DFT results

Compound & Case & Functional & Remark & Result \\
\hline
migration of the F atom deeper into Ir at its (111) surface & the most weakly bound atom of an adsorbed layer of 10.3 F atoms/nm² (6 per cell), with the others left on the surface, from its most stable site on the surface to that 2.15 to 4.3 Å deep & rev-vdW-DF2 & not checked against measurements; rough, as the saddle is mainly a motion of other atoms; the saddle leads to a state with a displaced host atom & ZPE correction to the activation energy -0.01 eV \\
inward oxygen diffusion at RuAl(100) (Al-terminated) & O coverage 9.8 nm⁻² (7 per cell), least strongly bound atom, lowest-energy adsorption site → lowest-energy subsurface site (depth ≤ 2.15 Å), others stay on the surface & rev-vdW-DF2 & not checked against measurements; the layer reconstructs the surface, and other reconstructions may be lower; a whole plane shifted sideways, so it may depend on the slab's size; rough, as the saddle is mainly a motion of other atoms; the saddle leads to a state with another adatom moved & ZPE correction to the activation energy -0.02 eV; ν0(300 °C) 6.6e+12 s⁻¹ \\
F out-diffusion at the Si/Ti-terminated (131) face of C54-type TiSi₂ & axes a < b < c, the most weakly bound atom of an adsorbed layer of 9.5 F atoms/nm² (7 per cell), with the others left on the surface, from its most stable site up to 2.15 Å deep to that on the surface & rev-vdW-DF2 & not checked against measurements; metastable, as a structure with a displaced host atom lies over 1 eV lower; rough, as the saddle is mainly a motion of other atoms; the saddle leads to a state with another adatom moved & ZPE correction to the activation energy -0.02 eV; ν0(300 °C) 5.8e+12 s⁻¹ \\